DFT results

Q: What does GGA-PBEsol give for monoclinic AlNb4 (C2/m)?
A: The cell volume per atom is 17.2 Å3/atom.

Task: estimate the GGA-PBEsol result for Ba2Ag8ZnHg (P-6m2).
Answer: average DOS within approximately ±0.4 eV of the Fermi level 0.419 states/eV per atom, arithmetic mean of the Voigt and Reuss shear moduli 23.56 GPa, Young's modulus E in the Hill approximation 63.43 GPa, C11 94.37 GPa, C12 45.75 GPa and C13 57.31 GPa